Relaxed structures from a DFT study of these cases:
- an O vacancy with added F near the interface of amorphous ZrO2 on amorphous Al2O3
- an O vacancy near the interface of amorphous ZrO2 on amorphous Al2O3

They can include metastable forms and reference structures, such as a clean host or a free molecule. Learned potentials proposed many of the starting structures, and made any amorphous part.

A periodic cell (Al52FO157Zr40, charge +1), relaxed in r2SCAN:
250
Lattice="11 0 0 0 11 0 0 0 23.5601" pbc="T T T"
O 0.716 4.481 0.131
Zr 0.038 6.529 0.145
Al 3.296 7.112 0.05
Zr 4.62 2.239 0.413
Zr 1.122 9.431 0.361
O 9.618 3.074 0.495
O 3.74 5.382 0.525
O 7.107 7.211 0.513
O 2.321 0.12 0.583
Zr 8.125 1.797 0.799
Zr 4.486 9.967 1.018
O 10.129 8.255 1.054
Zr 8.07 8.857 1.051
O 1.703 7.524 1.23
O 4.391 7.753 1.386
O 8.596 10.931 1.432
O 7.458 4.934 1.566
O 0.842 1.896 1.659
O 6.332 9.776 1.699
Zr 5.363 5.761 1.851
O 4.377 1.054 1.993
O 5.013 3.654 1.99
Zr 0.01 3.765 2.145
O 10.225 5.825 2.107
O 0.813 9.742 2.398
O 7 1.638 2.604
O 3.39 9.861 2.734
Zr 2.08 0.558 2.765
O 1.626 4.261 3.066
Zr 10.683 7.99 3.068
O 8.528 8.912 3.109
Zr 2.986 7.9 3.187
O 3.958 6.12 3.341
Zr 7.454 10.773 3.331
Zr 8.305 5.306 3.364
O 6.683 6.662 3.361
Zr 5.161 2.384 3.583
O 9.501 3.541 3.561
O 1.308 6.968 3.815
O 3.231 1.654 4.073
O 6.969 3.924 4.223
O 9.027 0.637 4.311
O 9.411 6.919 4.407
O 6.122 9.59 4.408
O 0.982 0.681 4.5
Zr 2.634 5.023 4.577
O 4.402 3.921 4.668
Zr 7.477 7.92 4.875
Zr 8.363 2.476 5.033
O 0.002 8.915 4.965
O 6.445 1.497 5.182
O 3.413 8.311 5.153
Zr 10.435 10.758 5.579
O 1.82 3.447 5.696
O 8.614 9.46 5.745
O 7.501 5.983 5.768
Zr 2.325 1.439 5.97
Zr 5.822 4.729 5.972
Zr 4.773 9.492 5.989
O 1.538 5.972 6.149
O 4.118 0.444 6.166
Zr 10.797 7.172 6.15
O 10.049 1.962 6.29
O 10.146 5.168 6.322
O 4.131 5.889 6.382
O 6.456 8.324 6.617
O 7.648 3.43 6.723
O 1.304 10.899 6.86
O 4.798 3.251 7.164
Zr 0.716 4.183 7.236
Zr 5.817 1.478 7.335
Zr 2.904 6.948 7.526
O 1.083 8.126 7.498
O 7.837 0.811 7.614
Zr 8.436 5.223 7.584
Zr 7.787 9.709 7.582
O 9.364 7.29 7.713
O 5.772 10.403 7.699
O 9.951 10.422 7.672
O 3.777 8.774 7.886
O 1.446 2.377 7.961
O 6.363 5.261 8.014
Zr 9.631 1.603 8.259
O 9.961 3.766 8.444
Zr 0.813 9.874 8.526
O 1.532 5.602 8.563
O 3.84 1.045 8.737
Zr 5.03 4.139 9.044
O 6.138 2.429 9.191
Zr 4.365 10.151 9.311
O 4.057 6.081 9.406
O 8.111 9.155 9.496
O 0.067 0.729 9.589
O 8.552 5.612 9.625
Zr 2.238 1.82 9.787
O 3.106 3.706 9.835
Zr 9.389 7.493 9.937
O 2.312 10.306 9.998
O 6.103 0.035 10.07
O 8.958 2.162 10.129
O 0.025 8.756 10.122
Zr 1.981 5.416 10.504
O 0.745 3.773 10.642
Zr 9.574 4.077 10.632
O 2.509 7.621 10.667
O 5.208 8.783 10.732
Zr 5.779 1.73 11.142
O 5.586 4.001 11.07
O 10.696 6.132 11.094
Zr 4.535 6.96 11.142
Zr 7.107 9.708 11.339
O 3.812 1.526 11.406
Zr 10.136 0.907 11.5
O 8.387 7.9 11.605
O 1.31 1.495 11.749
Zr 1.441 9.028 11.689
O 8.101 0.471 11.948
O 8.272 4.433 12.174
O 3.22 5.798 12.23
O 6.246 6.472 12.199
O 10.174 2.744 12.297
Al 6.54 4.684 12.336
Al 0.874 3.221 12.367
O 10.847 10.143 12.382
F 5.593 10.837 12.426
Al 2.766 1.314 12.882
Al 10.776 6.311 12.893
O 6.442 2.291 13.014
O 1.119 7.493 13.103
O 0.66 4.818 13.206
Al 7.592 7.325 13.161
O 2.213 10.442 13.216
O 7.137 9.077 13.291
O 2.239 2.986 13.49
Al 8.06 1.442 13.577
O 9.128 6.328 13.688
Al 2.773 6.601 13.81
O 9.757 0.786 13.885
O 3.661 8.216 13.909
O 4.03 0.894 14.103
O 6.662 4.699 14.098
Al 0.242 10.719 14.096
Al 8.434 4.604 14.199
Al 3.603 10.058 14.383
Al 5.564 1.638 14.461
O 8.66 2.88 14.511
O 4.393 5.93 14.648
O 6.988 0.569 14.759
Al 1.55 4.092 14.832
O 6.791 7.28 14.942
Al 6.872 9.805 14.867
O 0.891 1.199 14.993
Al 10.233 2.155 15.108
Al 4.955 7.597 15.129
O 1.966 5.837 15.244
Al 5.436 4.722 15.344
O 5.179 9.533 15.352
O 10.788 9.665 15.414
O 10.855 3.849 15.489
O 5.239 2.956 15.594
O 8.194 9.225 15.886
O 2.923 10.583 15.941
O 8.448 5.227 15.996
Al 2.263 1.27 16.144
O 2.402 3.155 16.127
Al 8.197 7.357 16.121
O 9.977 7.106 16.382
O 9.671 1.243 16.523
Al 10.236 5.198 16.616
Al 9.315 10.445 16.579
Al 0.055 8.473 16.695
O 4.342 7.471 16.801
Al 2.231 6.243 16.987
O 5.878 4.985 17.089
Al 4.311 10.245 17.127
O 5.174 0.758 17.2
Al 5.486 2.412 17.308
O 1.622 7.915 17.336
Al 7.644 4.671 17.526
O 0.703 5.504 17.536
O 7.225 2.862 17.554
O 7.374 7.189 17.706
O 8.013 0.024 17.821
Al 8.521 1.698 17.757
O 10.336 9.696 17.833
O 2.477 1.497 17.875
Al 2.53 3.341 17.919
O 3.195 5.17 18.023
Al 5.623 7.648 17.985
O 9.574 4.356 18.109
O 5.583 9.389 18.165
O 3.003 10.044 18.404
O 4.395 3.157 18.568
Al 4.891 4.994 18.624
Al 2.137 8.643 18.875
Al 6.941 10.213 18.917
O 1.164 3.523 19.101
Al 0.153 5.027 19.21
O 9.127 2.067 19.338
O 7.619 5.122 19.269
O 5.292 6.606 19.349
Al 2.675 0.491 19.416
Al 10.692 10.369 19.431
Al 8.019 6.953 19.467
O 0.852 0.624 19.725
O 9.746 6.835 19.661
O 7.694 8.838 19.724
Al 8.811 3.843 19.788
O 0.685 8.977 19.841
O 1.137 6.223 20.144
O 3.047 7.905 20.161
O 6.684 0.427 20.259
O 2.741 1.987 20.433
Al 0.985 2.296 20.37
O 5.333 4.434 20.426
Al 3.966 3.202 20.547
Al 0.021 7.534 20.593
O 9.442 10.789 20.573
Al 8.249 1.279 20.716
O 10.271 4.225 20.73
O 3.736 10.627 20.753
Al 2.697 6.292 20.989
O 7.836 3.046 21.075
Al 5.705 6.077 21.162
O 7.259 6.944 21.185
O 2.973 4.504 21.325
Al 5.258 0.283 21.431
Al 7.24 8.679 21.422
Al 3.955 8.875 21.369
O 5.05 2.219 21.577
O 5.656 9.358 21.697
Al 6.356 3.458 21.832
O 4.315 6.939 21.933
O 0.433 2.38 22.082
O 0.068 8.048 22.299
Al 9.513 10.618 22.32
O 8.43 0.986 22.491
Al 10.341 3.829 22.533
O 6.349 5.061 22.591
O 1.942 6.321 22.637
O 8.407 9.269 22.603
O 9.407 5.48 22.926
O 3.103 8.915 23.025
Al 2.478 4.521 23.093
O 0.047 10.938 23.081
O 5.087 0.349 23.213
O 2.736 2.747 23.427
Al 1.253 1.499 23.481
O 6.564 2.695 23.495
Al 7.738 5.672 23.494

A periodic cell (Al52FO157Zr40, charge +1), relaxed in HSE06:
250
Lattice="11 0 0 0 11 0 0 0 23.5601" pbc="T T T"
Al 3.291 7.129 0.073
O 0.707 4.503 0.156
Zr 0.028 6.548 0.165
Zr 4.618 2.234 0.425
Zr 1.11 9.46 0.386
O 9.608 3.079 0.521
O 7.121 7.245 0.494
O 2.297 0.147 0.59
O 3.739 5.406 0.552
Zr 8.12 1.8 0.8
Zr 8.06 8.88 1.046
Zr 4.481 9.975 1.034
O 10.108 8.269 1.064
O 1.665 7.555 1.263
O 4.378 7.756 1.419
O 8.565 10.944 1.425
O 7.428 4.981 1.586
O 0.854 1.935 1.685
O 6.318 9.779 1.716
Zr 5.343 5.763 1.889
O 4.367 1.06 1.998
O 4.998 3.657 2.006
O 10.222 5.841 2.115
Zr 0.006 3.801 2.165
O 0.767 9.8 2.388
O 6.987 1.643 2.615
O 3.334 9.858 2.691
Zr 2.079 0.575 2.766
O 1.598 4.303 3.113
Zr 10.674 8.039 3.069
O 8.515 8.937 3.107
Zr 2.99 7.911 3.212
Zr 7.446 10.779 3.336
Zr 8.3 5.343 3.37
O 3.943 6.124 3.367
O 6.679 6.691 3.379
Zr 5.172 2.393 3.596
O 9.488 3.581 3.563
O 1.29 7.05 3.88
O 3.282 1.602 4.108
O 6.974 3.956 4.225
O 9.012 0.668 4.291
O 9.414 6.953 4.397
O 0.991 0.71 4.488
O 6.143 9.638 4.461
Zr 2.667 4.998 4.605
O 4.424 3.928 4.695
Zr 7.494 7.958 4.875
Zr 8.356 2.501 5.021
O 10.97 8.952 4.96
O 3.507 8.397 5.103
O 6.434 1.554 5.214
Zr 10.427 10.801 5.554
O 1.844 3.422 5.691
O 8.601 9.519 5.734
O 7.527 6.022 5.753
Zr 2.333 1.422 5.965
Zr 5.861 4.76 5.979
Zr 10.895 7.17 6.1
Zr 4.801 9.487 6.087
O 1.613 5.956 6.162
O 4.15 0.443 6.285
O 10.043 1.946 6.276
O 10.226 5.188 6.316
O 4.179 5.913 6.454
O 6.502 8.375 6.643
O 7.742 3.491 6.695
O 1.309 10.89 6.823
O 4.886 3.283 7.185
Zr 0.769 4.166 7.24
Zr 5.792 1.466 7.371
Zr 8.515 5.255 7.542
O 1.129 8.12 7.459
O 7.824 0.825 7.624
Zr 2.913 6.929 7.621
Zr 7.833 9.731 7.576
O 9.959 10.466 7.628
O 9.443 7.29 7.697
O 1.554 2.356 7.94
O 3.791 8.769 7.904
O 5.824 10.416 7.907
O 6.443 5.289 7.986
Zr 9.623 1.613 8.246
O 10.037 3.748 8.433
Zr 0.794 9.879 8.486
O 1.579 5.53 8.555
O 3.965 1.043 8.879
Zr 5.117 4.216 9.015
O 6.171 2.421 9.21
O 4.119 6.076 9.448
Zr 4.355 10.107 9.411
O 0.07 0.74 9.545
O 8.329 9.239 9.481
O 8.615 5.593 9.575
Zr 2.261 1.82 9.795
O 3.215 3.686 9.771
Zr 9.472 7.449 9.918
O 2.273 10.361 9.882
O 8.997 2.166 10.115
O 0.076 8.72 10.079
O 5.67 8.558 10.221
O 2.411 7.506 10.402
Zr 2.134 5.368 10.486
Zr 9.625 4.067 10.615
O 0.855 3.75 10.653
O 5.805 10.968 10.684
Zr 5.614 1.91 11.105
O 5.609 4.059 11.056
O 10.671 6.081 11.09
Zr 4.514 7.202 11.082
Zr 7.279 9.645 11.203
Zr 10.195 0.893 11.471
O 3.704 1.648 11.465
O 8.449 7.875 11.595
Zr 1.495 8.98 11.635
F 3.718 9.162 11.684
O 1.294 1.456 11.761
O 8.219 0.346 11.916
O 8.267 4.46 12.123
O 3.261 5.906 12.21
O 6.194 6.554 12.177
O 10.194 2.763 12.253
Al 6.554 4.818 12.271
O 10.92 10.115 12.308
Al 0.898 3.201 12.379
Al 2.735 1.244 12.925
O 6.455 2.111 12.928
Al 10.78 6.282 12.872
O 1.127 7.475 13.021
Al 7.564 7.355 13.118
O 0.699 4.803 13.222
O 6.952 9.106 13.15
O 2.098 10.468 13.388
Al 8.098 1.351 13.512
O 2.211 2.904 13.564
O 9.114 6.318 13.673
O 4.224 0.648 13.836
O 9.822 0.778 13.825
Al 2.776 6.574 13.827
O 6.636 4.652 14.031
Al 8.418 4.571 14.144
O 3.543 8.191 14.143
Al 0.303 10.695 14.078
Al 5.609 1.534 14.413
O 8.638 2.835 14.44
Al 3.564 10.018 14.447
O 7.02 0.464 14.694
O 4.4 5.892 14.658
Al 6.847 9.693 14.832
Al 1.516 4.076 14.864
O 6.785 7.341 14.895
O 0.836 1.196 15.092
Al 10.204 2.131 15.091
Al 4.911 7.559 15.195
Al 5.421 4.643 15.297
O 1.961 5.816 15.26
O 5.174 9.501 15.421
O 10.794 9.645 15.396
O 5.219 2.855 15.531
O 10.81 3.839 15.485
O 8.214 9.186 15.829
O 8.417 5.217 15.967
O 3.021 10.768 15.96
Al 8.193 7.32 16.095
Al 2.167 1.32 16.243
O 2.366 3.172 16.186
O 9.967 7.088 16.384
O 9.592 1.219 16.483
Al 10.218 5.189 16.617
Al 9.303 10.421 16.551
Al 0.044 8.463 16.689
O 4.339 7.383 16.857
Al 2.222 6.235 17.005
O 5.841 4.889 17.058
Al 4.331 10.313 17.177
O 5.248 0.771 17.345
Al 5.477 2.441 17.304
O 1.612 7.913 17.341
O 7.223 2.852 17.523
Al 7.628 4.655 17.508
O 0.685 5.495 17.548
Al 8.476 1.655 17.746
O 7.35 7.161 17.679
O 10.342 9.708 17.815
O 8.006 10.972 17.818
O 2.447 1.529 17.948
Al 2.511 3.371 17.977
Al 5.615 7.645 18.012
O 9.549 4.362 18.105
O 3.168 5.175 18.071
O 5.546 9.376 18.197
O 2.971 10.062 18.402
O 4.379 3.167 18.58
Al 4.878 4.987 18.627
Al 2.122 8.649 18.881
Al 6.91 10.212 18.922
O 1.137 3.539 19.146
Al 0.116 5.042 19.231
O 9.089 2.05 19.318
O 7.587 5.105 19.25
O 5.297 6.588 19.36
Al 10.675 10.373 19.427
Al 2.655 0.495 19.456
Al 7.997 6.933 19.462
O 9.729 6.814 19.668
O 7.661 8.818 19.712
O 0.834 0.625 19.764
Al 8.782 3.825 19.775
O 0.656 8.97 19.835
O 1.111 6.222 20.177
O 3.024 7.913 20.177
O 6.673 0.411 20.278
Al 0.973 2.304 20.4
O 5.312 4.432 20.447
O 2.725 1.994 20.471
Al 3.948 3.212 20.582
Al 10.996 7.534 20.604
O 9.424 10.784 20.571
Al 8.23 1.273 20.715
O 10.226 4.211 20.743
O 3.722 10.624 20.765
Al 2.676 6.301 21.014
O 7.8 3.03 21.055
Al 5.693 6.073 21.174
O 7.249 6.939 21.183
Al 5.245 0.275 21.444
O 2.96 4.519 21.357
Al 7.226 8.675 21.417
Al 3.942 8.872 21.387
O 5.033 2.221 21.604
O 5.643 9.355 21.698
Al 6.345 3.456 21.842
O 4.302 6.948 21.94
O 0.43 2.402 22.113
O 0.046 8.041 22.31
Al 9.504 10.627 22.318
O 8.441 1.009 22.492
Al 10.326 3.844 22.557
O 6.354 5.061 22.595
O 8.383 9.29 22.6
O 1.936 6.34 22.672
O 9.403 5.488 22.953
Al 2.474 4.542 23.124
O 3.103 8.927 23.055
O 0.034 10.936 23.087
O 5.064 0.346 23.223
Al 1.25 1.534 23.508
O 6.555 2.69 23.509
O 2.746 2.772 23.457
Al 7.729 5.691 23.506

A periodic cell (Al52FO157Zr40, net moment 1 μB), relaxed in HSE06:
250
Lattice="11 0 0 0 11 0 0 0 23.5601" pbc="T T T"
O 0.718 4.498 0.127
Al 3.285 7.133 0.079
Zr 0.051 6.557 0.152
Zr 4.631 2.224 0.432
O 7.007 7.238 0.412
Zr 1.122 9.461 0.401
O 9.62 3.07 0.505
O 3.746 5.416 0.548
O 2.316 0.155 0.591
Zr 8.142 1.777 0.807
O 10.184 8.328 1.016
Zr 4.507 9.958 1.044
Zr 8.071 8.748 1.136
O 1.714 7.544 1.236
O 4.381 7.766 1.417
O 8.558 10.924 1.439
O 7.42 5.008 1.523
O 0.859 1.926 1.672
O 6.326 9.755 1.737
Zr 5.355 5.807 1.881
O 4.419 1.061 2.009
O 5.006 3.673 1.989
Zr 0.021 3.796 2.147
O 10.294 5.828 2.093
O 0.803 9.799 2.391
O 7.034 1.7 2.637
O 3.354 9.868 2.698
Zr 2.077 0.567 2.762
O 1.626 4.279 3.094
Zr 10.572 8.019 3.056
Zr 8.364 5.42 3.246
Zr 2.936 7.928 3.211
O 8.556 9.035 3.195
Zr 7.438 10.799 3.309
O 3.927 6.161 3.362
O 6.694 6.747 3.358
O 9.501 3.599 3.524
Zr 5.176 2.434 3.591
O 1.263 7.032 3.896
O 3.279 1.619 4.098
O 6.995 4.043 4.21
O 8.969 0.685 4.353
O 9.402 6.949 4.437
O 0.978 0.722 4.481
O 6.152 9.682 4.49
Zr 2.655 5.02 4.578
O 4.424 3.966 4.688
Zr 7.486 7.979 4.9
Zr 8.351 2.565 4.99
O 10.979 8.964 4.967
O 3.488 8.423 5.104
O 6.4 1.647 5.231
Zr 10.416 10.799 5.551
O 1.836 3.44 5.681
O 7.477 6.106 5.845
O 8.625 9.485 5.794
Zr 2.32 1.445 5.946
Zr 5.883 4.776 5.975
Zr 10.921 7.185 6.08
Zr 4.784 9.51 6.085
O 1.627 5.965 6.169
O 4.137 0.47 6.289
O 10.054 2.002 6.279
O 10.224 5.207 6.32
O 4.203 5.944 6.481
O 7.739 3.54 6.677
O 6.477 8.425 6.665
O 1.306 10.91 6.824
O 4.865 3.307 7.188
Zr 0.759 4.181 7.228
Zr 5.782 1.497 7.35
O 1.133 8.137 7.462
O 7.819 0.856 7.607
Zr 8.51 5.3 7.552
Zr 2.923 6.937 7.622
Zr 7.817 9.766 7.591
O 9.959 10.502 7.641
O 9.466 7.29 7.735
O 1.552 2.378 7.94
O 3.784 8.79 7.914
O 5.809 10.459 7.92
O 6.448 5.282 8.029
Zr 9.625 1.638 8.226
O 10.034 3.772 8.446
Zr 0.795 9.893 8.477
O 1.577 5.539 8.559
O 3.941 1.061 8.898
Zr 5.104 4.228 9.012
O 6.154 2.429 9.209
Zr 4.349 10.127 9.41
O 0.081 0.769 9.546
O 4.107 6.088 9.455
O 8.321 9.253 9.488
O 8.608 5.607 9.598
Zr 2.242 1.835 9.796
O 3.198 3.697 9.798
Zr 9.475 7.461 9.915
O 2.265 10.357 9.898
O 8.992 2.172 10.11
O 0.072 8.738 10.079
O 5.657 8.568 10.229
O 2.401 7.513 10.418
Zr 2.115 5.376 10.487
Zr 9.619 4.071 10.607
O 0.837 3.754 10.661
O 5.796 10.977 10.698
Zr 5.593 1.922 11.1
O 5.6 4.067 11.061
O 10.681 6.093 11.091
Zr 4.5 7.209 11.086
Zr 7.269 9.648 11.207
Zr 10.188 0.897 11.46
O 3.689 1.65 11.477
O 8.444 7.885 11.6
Zr 1.49 8.991 11.629
F 3.71 9.161 11.711
O 1.278 1.459 11.772
O 8.217 0.346 11.916
O 8.262 4.465 12.13
O 3.254 5.91 12.218
O 6.187 6.564 12.18
O 10.177 2.761 12.255
Al 6.55 4.829 12.265
O 10.907 10.117 12.31
Al 0.88 3.202 12.383
Al 2.721 1.245 12.93
O 6.442 2.102 12.928
Al 10.778 6.288 12.873
O 1.124 7.478 13.033
Al 7.561 7.36 13.118
O 0.681 4.802 13.229
O 6.943 9.108 13.158
O 2.086 10.467 13.385
Al 8.088 1.35 13.507
O 2.196 2.905 13.567
O 9.11 6.323 13.676
O 9.808 0.774 13.833
Al 2.763 6.577 13.83
O 4.205 0.65 13.853
O 6.633 4.661 14.025
Al 8.414 4.568 14.13
Al 0.288 10.691 14.074
O 3.534 8.189 14.159
Al 5.6 1.528 14.42
O 8.627 2.833 14.442
Al 3.549 10.012 14.445
O 7.016 0.462 14.694
O 4.393 5.896 14.67
Al 6.844 9.694 14.836
Al 1.508 4.063 14.865
O 6.781 7.337 14.899
O 0.825 1.186 15.094
Al 10.191 2.121 15.094
Al 4.909 7.56 15.202
Al 5.424 4.651 15.293
O 1.953 5.802 15.261
O 5.17 9.5 15.423
O 10.788 9.638 15.398
O 5.219 2.87 15.515
O 10.804 3.824 15.486
O 8.211 9.179 15.83
O 8.412 5.21 15.966
O 2.995 10.734 15.962
Al 8.192 7.31 16.095
Al 2.161 1.297 16.242
O 2.358 3.153 16.186
O 9.968 7.078 16.381
O 9.576 1.206 16.485
Al 10.207 5.171 16.614
Al 9.301 10.408 16.556
Al 0.043 8.453 16.687
O 4.361 7.399 16.869
Al 2.198 6.211 17.005
O 5.85 4.882 17.055
Al 4.344 10.29 17.157
O 5.228 0.771 17.25
Al 5.47 2.436 17.28
O 1.614 7.896 17.33
O 7.217 2.828 17.531
Al 7.634 4.629 17.508
O 0.669 5.478 17.548
O 7.366 7.161 17.69
Al 8.468 1.629 17.759
O 10.342 9.696 17.818
O 8.009 10.944 17.838
O 2.436 1.505 17.946
Al 2.512 3.347 17.975
Al 5.635 7.648 18.023
O 9.539 4.322 18.09
O 3.165 5.165 18.058
O 5.574 9.383 18.206
O 2.991 10.046 18.395
O 4.37 3.149 18.55
Al 4.875 4.976 18.616
Al 2.139 8.632 18.866
Al 6.947 10.168 18.967
O 1.134 3.523 19.14
Al 0.113 5.029 19.235
O 7.598 5.083 19.249
O 9.106 2.015 19.324
O 5.311 6.575 19.355
Al 10.68 10.35 19.44
Al 2.663 0.473 19.454
Al 8.011 6.904 19.474
O 9.749 6.774 19.645
O 0.841 0.6 19.769
Al 8.787 3.794 19.771
O 7.676 8.772 19.761
O 0.669 8.945 19.811
O 1.132 6.202 20.159
O 3.038 7.9 20.162
O 6.69 0.393 20.284
Al 0.979 2.284 20.396
O 5.31 4.407 20.406
O 2.732 1.981 20.457
Al 3.954 3.197 20.579
Al 0.012 7.509 20.583
O 9.432 10.737 20.596
Al 8.257 1.236 20.732
O 10.225 4.203 20.736
O 3.734 10.611 20.756
Al 2.692 6.291 21.008
O 7.814 2.997 21.051
Al 5.691 6.038 21.159
O 7.267 6.883 21.2
Al 5.258 0.25 21.447
O 2.974 4.508 21.351
Al 3.952 8.855 21.384
Al 7.234 8.618 21.482
O 5.04 2.2 21.589
O 5.653 9.335 21.681
Al 6.358 3.409 21.841
O 4.311 6.931 21.922
O 0.439 2.395 22.102
O 0.046 8.018 22.273
Al 9.495 10.566 22.36
O 8.452 0.971 22.501
Al 10.335 3.844 22.554
O 6.337 5.013 22.561
O 1.946 6.335 22.654
O 8.385 9.232 22.657
O 9.404 5.497 22.948
O 3.117 8.923 23.039
Al 2.49 4.539 23.12
O 0.043 10.926 23.083
O 5.072 0.33 23.22
Al 7.703 5.709 23.438
Al 1.258 1.525 23.501
O 6.569 2.653 23.504
O 2.76 2.768 23.451
